{"formula": "Ca2Cs4Cl4IBr3", "sg": "Amm2, no. 38", "xc": "HSE06 hybrid DFT", "mean electron mass [electron masses]": 0.38}
{"formula": "Cr5NbTa2N4", "sg": "P4mm, no. 99", "xc": "optPBE-vdW", "remark": "doubtful", "density of states within about 0.4 eV of the Fermi level [states/eV per atom]": 0.396, "spin polarisation near the Fermi level [%]": 2.06, "largest spin moment on one atom [μB]": 2.103}
{"formula": "Bi2NiTi6", "sg": "P31m, no. 157", "case": "neutral nickel self-interstitial, 27-atom host supercell", "xc": "HSEsol", "density of states within about 0.4 eV of the Fermi level [states/eV per atom]": 0.545}
{"formula": "Li6Pt", "sg": "C2/m, no. 12", "xc": "DFT (PBEsol)", "density of states within about 0.4 eV of the Fermi level [states/eV per atom]": 0.371}
{"formula": "Sr2Ag2PBi", "sg": "P3m1, no. 156", "case": "(11-20) surface, 4.6 Å thin film", "xc": "r2SCAN meta-GGA", "remark": "doubtful: it includes the strain energy of another functional's geometry", "surface energy [J/m²]": 0.60}
{"formula": "Al6GaAg2", "sg": "C2/m, no. 12", "case": "(100) surface, 16.9 Å thin film", "xc": "HSE06 hybrid DFT", "remark": "doubtful: it includes the strain energy of another functional's geometry", "surface energy [J/m²]": 1.02}
{"formula": "Mg6IrBi2", "sg": "P31m", "case": "Co substituting for Ir, 1 in 6", "xc": "DFT (PBEsol)", "density of states within about 0.4 eV of the Fermi level [states/eV per atom]": 0.357, "spin polarisation near the Fermi level [%]": -3.29, "largest spin moment on one atom [μB]": 0.627}
{"formula": "ZnCuOS", "sg": "P3m1, no. 156", "case": "(11-20) surface, 5.0 Å thin film", "xc": "DFT-LDA", "work function [eV]": 5.94}